Computed values

When cubic Rh₇Lu₄Ge₆ (#229) is calculated with r2SCAN, the magnetic moment is 0.00 μB/atom.

When stannite CdAg₂GeSe₄ (#121) is calculated with PBEsol, the magnetic moment is 0.00 μB/atom.

We ran r²SCAN+rVV10 on cubic Ru₂YSb (#225) and found that its magnetic moment is 0.00 μB/atom.

When orthorhombic RuSm₂Ge (#38) is calculated with r2SCAN (remark: 4f moments left out), the magnetic moment is 0.00 μB/atom.

We ran r2SCAN on triclinic Ga₂Nd₂SrO₇ (#1) (remark: 4f moments left out) and found that its magnetic moment is 0.00 μB/atom.

We ran r²SCAN+rVV10 on trigonal Al₂₃O₇ (#156) and found that its magnetic moment is 0.00 μB/atom.

When Bi2VO5 (I4mm) is calculated with r2SCAN, the magnetic moment is 0.00 μB/atom.

When monoclinic VAuO₄ (#15) is calculated with r²SCAN+U, the magnetic moment is 0.00 μB/atom.

When tetragonal Co₅FeHf₂B₂ (#127) is calculated with r2SCAN, the magnetic moment is 0.70 μB/atom.

We ran r²SCAN+U+rVV10 on rhombohedral Cr₂NiO₇ (#148) (remark: the magnetic order is undecided) and found that its magnetic moment is 0.20 μB/atom.

We ran r2SCAN on cubic Zr₃LuN₄ (#221) and found that its magnetic moment is 0.00 μB/atom.

We ran r²SCAN+rVV10 on monoclinic V₃O₂Te₄ (#12) (remark: the magnetic order is undecided) and found that its magnetic moment is 0.60 μB/atom.